Calculations on Gd(HF)(BF4)2F (space group P2_1/m) with r²SCAN yield an energy of the next same-spin conduction band above the lowest conduction band of 0.01 eV, an effective hole mass of 7.0 mₑ, a mh* (DOS) of 9.7 mₑ, a NV (300 K) of 7.6e+20 cm⁻³ and a splitting between the top valence band and the next same-spin band of 0.04 eV.